Within r2SCAN, W replacing vanadium (W(V)) in Pt₄V (space group C2/m, #12) (1 in 6) is found to have a substitution energy of 0.6 eV.
Within HSE06, N replacing C (NC) (next to 2 Cr, 3 Ta and 1 Ti) in C₆CrTa₃Ti₂ (space group P-1, #2) (1 in 12) is found to have a density of states N(E) averaged over approximately EF ± 0.4 eV of 0.206 states/eV per atom, a spin polarization ratio near the Fermi energy of -7.74 %, a net magnetic moment of the simulation cell (spin only) of 4.805 μB and a maximum site-projected spin moment of 2.390 μB.
Na replacing Li (NaLi) in EuH₃Li (space group Pm-3m, #221) (1 in 7) was studied in r2SCAN, where its density of states N(E) averaged over approximately EF ± 0.4 eV equals 0.868 states/eV per atom, its spin polarization ratio near the Fermi energy equals 99.97 %, its net magnetic moment of the simulation cell (spin only) equals 49 μB and its maximum site-projected spin moment equals 6.855 μB.
Within r2SCAN, a Mo₃Ti₄(001) slab (space group C2/m, #12) (10.4 Å film) is found to have a mean nearest-neighbor separation of 2.600 Å, a slab thickness between the outermost nuclei of 9.036 Å and a shortest nearest-neighbor distance of 2.430 Å.
Neutral S on the Se site (SSe) (site 3 of 3) in Hf₃S₅Se₃Zr (space group P3m1, #156) (36-atom cell, from the pure elements) was studied in MACE-MPA-0+D3(BJ) (machine-learned potential), where its defect formation enthalpy ΔHf equals -0.5 eV.
Nb₂Ru₃Ta₁₀ (space group Cm, #8) was studied in HSE06 (remark: doubtful: it includes the strain energy of another functional's geometry), where its enthalpy of mixing ΔH_mix from the R-3m end members Nb₄Ru and Ta₄Ru equals -22.59 meV atom⁻¹.
Within PBEsol, an Au₄MgYZn₂(11-20) slab (space group R-3m, #166) (9.0 Å film) is found to have a WF of 4.3 eV.
CuGaSi₂Sr (space group I-4m2, #119) was studied in AM05, where its density of states N(E) averaged over approximately EF ± 0.4 eV equals 0.224 states/eV per atom.
Within HISS, a Be₂MgTe₃(010) slab (space group Cc, #9) (18.9 Å film) is found to have a theoretical VBM–CBM gap of 3.0 eV.
Ag4Cl2IBr (space group I-4) was studied in PBEsol+D3(BJ) (remark: doubtful: it relaxed to a cell whose proportions differ from the given one's by over 8%), where its hole effective mass (harmonic mean over directions) equals 0.622 mₑ and its highest Γ-point phonon frequency of the simulation cell equals 223.0 cm-1.
a Mg₂MnNi₃(10-10) slab (space group P6₃/mmc, #194) (12.7 Å film) was studied in HISS (remark: doubtful), where its WF equals 3.9 eV.
Within r2SCAN, a TiZn₃(0001) slab (space group P6₃/mmc, #194) (4.3 Å film) is found to have a mean nearest-neighbor separation of 2.593 Å, a slab thickness between the outermost nuclei of 2.601 Å and a shortest nearest-neighbor distance of 2.593 Å.